Simulation summary

Crystal	Symmetry	Case	Theory	Remark	Result
6H-PbI2	-	two-dimensional (2D) nanosheet, 2 layers	PBE0@PBE	-	electron affinity 3.33 eV
O7 Sr2 Ta2	No. 12	-	HSE06	-	lattice constant a 6.792 Å; lattice constant b 10.38 Å; lattice constant c 5.709 Å; density 5.474 g/cm³; mean distance to the nearest neighbour 1.970 Å; β of the conventional cell 101.8 °
Al7 Ge1 In4 P12	No. 1	middle pair	HSE06	doubtful: the reference from which the result counts may be unsound	interaction energy of the pair (negative for attraction) -0.323 eV
Cu2 S4 Sn1 Zn1	No. 121	Nb at the Cu position, 1 in 10	AM05	doubtful	net spin moment of the cell 0.450 μB; largest spin moment on one atom 0.373 μB
Ge1 O4 Zr1	No. 15	Be at the Ge position, 1 in 4	HSE06	-	computed widest gap near the Fermi level 3.378 eV; computed gap between filled and empty levels 1.600 eV; net spin moment of the cell 2 μB; largest spin moment on one atom 0.688 μB
Ga3 In1 O8 Sr2	No. 166	-	r2SCANh	-	computed band gap 3.39 eV
InGa4Te7	Pmn21	neutral Ga vacancy (site 1 of 2), 24-atom cell, from the pure elements	LDA	doubtful: it includes the strain energy of another functional's geometry	defect formation energy 1.97 eV
(0 1 0) Au1 Cl1 Te2 surface	No. 8	6.0 Å film	PBEsol	doubtful	density of states within about 0.2 eV of the Fermi level 0.362 states/eV per atom
(3 1 1) Ca1 Tl3 surface	No. 221	5.7 Å film	r2SCAN	-	work function 3.41 eV
(1 0 0) Cr1 P1 surface	No. 109	9.0 Å film	LDA	doubtful	work function 4.56 eV
(0 1 0) Hf2 N6 Sc1 Zr3 surface	No. 12	14.4 Å film	HISS	-	density of states within about 0.2 eV of the Fermi level 0.308 states/eV per atom
RhCoZnGa	F-43m	neutral Rh-on-Co antisite, 32-atom cell, from the pure elements	r2SCAN	-	defect formation energy -1.23 eV
InAl4PSb4	I-4	(100) surface, 14.4 Å film	TASK	-	electron affinity 4.27 eV
(0 0 1) Ca1 Mg4 Pd2 surface	No. 136	11.0 Å film	r2SCAN	-	work function 3.72 eV
K2 Pd1 S2	No. 36	-	HSE06	-	energy of formation -1.04 eV/atom
Ag1 Bi1 F5	No. 15	Hg at the Ag position, 1 in 4	PBEsol	-	density of states within about 0.4 eV of the Fermi level 0.208 states/eV per atom
S1 Sc4 Se2 Sn1	No. 74	-	PBEsol	-	volume 20.3 Å³/atom
In3N2P	P1	neutral In interstitial, 24-atom cell	r2SCAN	-	largest shift of a host atom 0.264 Å
(1 1 0) H6 Ir1 Na1 Pb1 surface	No. 216	7.8 Å film	optB88-vdW	-	ionization energy 4.93 eV
Ga2NP	P1	S substituting for P (site 2 of 2), 1 in 8	MACE-MPA-0 (machine-learned potential)	-	substitution energy -0.55 eV
Cl6 Cr2 In1	No. 162	-	LDA	-	density of states within about 0.2 eV of the Fermi level 0.723 states/eV per atom; spin polarisation near the Fermi level 100 %; largest spin moment on one atom 3.241 μB
(0 0 1) B1 Nb1 V1 surface	No. 139	13.0 Å film	PBEsol	-	density of states within about 0.2 eV of the Fermi level 0.768 states/eV per atom
Cd5 Pb1 S3 Te3	No. 8	-	LDA	-	computed widest gap near the Fermi level 0.838 eV; computed gap between filled and empty levels 0.838 eV
Ti4ZnGe7	I-4m2	-	LDA	-	density of states within about 0.4 eV of the Fermi level 0.401 states/eV per atom